First-principles data

| Formula | Symmetry | Method | Result |
|---|---|---|---|
| PbZn4SiTeO10 | Pnma | r2SCAN | nearest neighbours (Si–O) 1.62 Å; nearest neighbours (Zn–O) 1.89 Å; nearest neighbours (Te–O) 1.92 Å; nearest neighbours (Pb–O) 2.30 Å |
| ordered Na0.75Li0.25TlBr2 | R-3m | r2SCAN+rVV10 | formation energy -1.3 eV per atom |
| CsMgSbTe3 | Cmc21 | r2SCAN+rVV10 shifted to the HSE06 gap | theoretical onset above band gap 0.19 eV; onset of direct absorption at 10 per μm 2.19 eV; direct absorption at 589 nm 2.6 per μm; efficiency of an ideal solar cell 0.5 μm thick by direct absorption 25.8 % |
| Mn4FeAl5 | P4/mmm | r2SCAN | net magnetic moment 0.0 μB per atom |